{"compound": "RhRuSb₂", "space_group": "No. 14", "system": "element: Sb", "method": "r2SCAN meta-GGA", "principal EFG component V_zz at Sb [10²¹ V/m²]": 18.09, "antimony quadrupole asymmetry parameter": 0.92, "C_Q(¹²¹Sb) [MHz]": 237.5, "highest zero-field quadrupole resonance frequency of antimony-121 [MHz]": 63.7}
{"compound": "ZnSb2", "space_group": "C2221", "method": "r²SCAN+rVV10", "principal EFG component V_zz at Sb [10²¹ V/m²]": -31.95, "antimony quadrupole asymmetry parameter": 0.57, "highest zero-field quadrupole resonance frequency of antimony-121 [MHz]": 119.1}
{"compound": "AlSbI₅", "space_group": "No. 5", "system": "element: Sb", "method": "r²SCAN+rVV10", "principal EFG component V_zz at Sb [10²¹ V/m²]": -38.55, "antimony quadrupole asymmetry parameter": 0.62, "C_Q(¹²¹Sb) [MHz]": 506.1, "highest zero-field quadrupole resonance frequency of antimony-121 [MHz]": 142.5}
{"compound": "ZnK₂Sb₄", "space_group": "No. 122", "system": "element: Sb", "method": "DFT (PBE)", "principal EFG component V_zz at Sb [10²¹ V/m²]": -31.92, "antimony quadrupole asymmetry parameter": 0.63, "C_Q(¹²¹Sb) [MHz]": 419.16, "highest zero-field quadrupole resonance frequency of antimony-121 [MHz]": 117.83}